Calculated properties

We ran r2SCAN on BaCaMgZn in F-43m and found that its 400–700 nm absorption cross section per volume of a sphere in water in the small-particle limit is 32 μm²/μm³ and its 700–1350 nm absorption cross section per volume of a sphere in water in the small-particle limit is 7.9 μm²/μm³.

We ran r2SCAN on GaZn3Pt3 in R-3m and found that its worst-axis ρ_0λ is 16.6 ×10⁻¹⁶ Ω m².